Simulation summary

Formula  Symmetry  Method  Result
Mo$_2$P$_3$  C2/m, no. 12  r2SCAN  ratio of absorption cross-section to particle volume for a small sphere suspended in water at wavelengths of 400 to 700 nm 9.9 μm²/μm³; ratio of absorption cross-section to particle volume for a small sphere suspended in water at wavelengths of 700 to 1350 nm 4.9 μm²/μm³
Ba$_3$NiRu$_2$O$_9$  P6$_3$/mmc, no. 194  r2SCAN+U  net magnetic moment μ 0.0 μ_B/atom
Cs3SbTe4  I-43m  HSE06  calculated bandgap 1.5 eV
Sr$_2$Pd$_3$GeSb$_4$  P$\bar{4}$m2, no. 115  r2SCAN  average Bader charge of Sr 1.45 e; average Bader charge of Pd -0.70 e; average Bader charge of Ge -0.20 e; average Bader charge of Sb -0.15 e
orthorhombic HoCl2F  Immm  r2SCAN+rVV10  NN Ho–F separation 2.14 Å; NN Ho–Cl separation 2.64 Å
Ba2NiPd  R3m  r2SCAN+SOC  magnetocrystalline anisotropy constant 0.11 MJ/m³; magnetic anisotropy energy (MAE) 0.098 meV per magnetic atom
Mn$_2$IrS$_4$  P4$_1$22, no. 91  r2SCAN shifted to the HSE06 gap  calculated absorption threshold measured from the band-gap energy 0.13 eV; absorption threshold for vertical transitions at α = 10 μm⁻¹ 1.01 eV; α$_{dir}$(589 nm) 24 per μm; photovoltaic efficiency limit of a 0.5 μm film from direct optical transitions 23.7 %
C$_{15}$H$_{12}$Br$_2$O  Cc, no. 9  r2SCAN+rVV10 shifted to the HSE06 gap  absorption threshold for vertical transitions at α = 1 μm⁻¹ 3.91 eV; calculated absorption threshold measured from the band-gap energy 0.05 eV; absorption threshold for vertical transitions at α = 10 μm⁻¹ 4.10 eV; α$_{dir}$(589 nm) 0.00 per μm; photovoltaic efficiency limit of a 0.5 μm film from direct optical transitions 0.1 %
Rh$_2$Ge$_3$  C2/m, no. 12  r2SCAN  ⟨V$_{Bader}$⟩(Rh) 16.9 Å^3; ⟨V$_{Bader}$⟩(Ge) 15.7 Å^3
Cs2CeBi2S6  C2/m  r2SCAN+rVV10  main component V$_{zz}$ of the EFG tensor at Cs -12.3 ×10²¹ V/m²; quadrupole asymmetry parameter for cesium 0.13; abs(C$_Q$) for Cs 1.02 MHz; highest nuclear quadrupole resonance frequency of cesium 0.219 MHz; main component V$_{zz}$ of the EFG tensor at Ce 6.76 ×10²¹ V/m²; quadrupole asymmetry parameter for cerium 0.11
Cs$_2$VCl$_5$F  I4mm, no. 107  r2SCAN+U+rVV10 shifted to the HSE06 gap  absorption threshold for vertical transitions at α = 1 μm⁻¹ 3.22 eV; calculated absorption threshold measured from the band-gap energy 0.44 eV; absorption threshold for vertical transitions at α = 10 μm⁻¹ 3.48 eV; α$_{dir}$(589 nm) 0.00 per μm; photovoltaic efficiency limit of a 0.5 μm film from direct optical transitions 2.6 %
ZnIn$_4$  I4/mmm, no. 139  r2SCAN  NN Zn–In separation 3.00 Å; In–In nearest-neighbor distance 3.24 Å
Ba2Mg4In3Ga  P-4m2  r2SCAN  NN Mg–Ga separation 2.88 Å; NN Mg–In separation 2.88 Å; NN Ba–Mg separation 3.74 Å
Rb$_2$Cu$_3$PuF$_{12}$  P$\bar{1}$, no. 2  r2SCAN+U  depth of the opposite-spin VBM below the overall VBM 0.17 eV; spin splitting between the conduction band edges 0.51 eV
Sc$_5$Mg$_4$  I4/mmm, no. 139  r2SCAN  main component V$_{zz}$ of the EFG tensor at Mg 0.33 ×10²¹ V/m²; quadrupole asymmetry parameter for magnesium 0.90; abs(C$_Q$) for Mg 1.61 MHz; highest nuclear quadrupole resonance frequency of magnesium 0.433 MHz
Rh$_2$AuSn$_2$  P4/mbm, no. 127  r2SCAN  Rh-4d N(E$_F$) per eV per Rh atom 0.75; Au-5d N(E$_F$) per eV per Au atom 0.077; Sn-5s N(E$_F$) per eV per Sn atom 0.039; Sn-5p N(E$_F$) per eV per Sn atom 0.26
Pd7Cu2  P-31m  r2SCAN  reflectance at 450 nm 64 %; reflectance at 550 nm 67 %; reflectance at 633 nm 70 %; reflectance at 650 nm 71 %
CaCu2S2  P-3m1  r2SCAN  energy separation ΔE to the next valence band 0.00 eV
IrZnGa$_4$  I4/mcm, no. 140  r2SCAN  average Bader charge of Ir -1.40 e; average Bader charge of Zn 0.32 e; average Bader charge of Ga 0.27 e
CuCrHfS4  P2  r2SCAN  maximum sphere-projected spin moment 2.78 μB
Ca$_4$Pd$_3$Si  Pmm2, no. 25  r2SCAN  ε$_1$ at 633 nm -3.0; optical dielectric constant (imaginary part, 633 nm) 13
Li$_2$BaP$_2$O$_7$  C2/c, no. 15  r2SCAN  Ba 5p PDOS per atom integrated over occupied states 5.9; occupied Ba 5p band centre relative to the VBM -10.14 eV; P 3p PDOS per atom integrated over occupied states 1.1; occupied P 3p band centre relative to the VBM -4.84 eV; O 2p PDOS per atom integrated over occupied states 5.1; occupied O 2p band centre relative to the VBM -2.51 eV
TaW  P2$_1$/m, no. 11  r2SCAN  NN Ta–W separation 2.76 Å
Sc$_6$CSe$_5$  C2/m, no. 12  r2SCAN  imaginary part of the interband dielectric function at 0.5 eV 25; imaginary part of the interband dielectric function at 0.75 eV 8.2; imaginary part of the interband dielectric function at 1 eV 13; imaginary part of the interband dielectric function at 1.25 eV 11; imaginary part of the interband dielectric function at 1.5 eV 6.7; imaginary part of the interband dielectric function at 2 eV 4.0